When O4TiW in Pnna, No. 52 is calculated with CHGNet 0.3.0 (machine-learned potential), the average volume per atom is 10.6 Å³ per atom.
We ran PBEsol on AgBaCuPb2 in P4/nmm, No. 129 and found that its density of states N(E) averaged over approximately EF ± 0.2 eV is 0.499 states/eV per atom.
We ran optB86b-vdW on Bi2LaLi2Na in P-3m1, No. 164 and found that its minimum optical phonon frequency ω_min at the Γ point (imaginary modes negative) is 65.98 cm⁻¹.
When BaAs3 in C2/m (-1% uniaxial strain along [001]) is calculated with AM05, the calculated band-gap energy is 0.00 eV.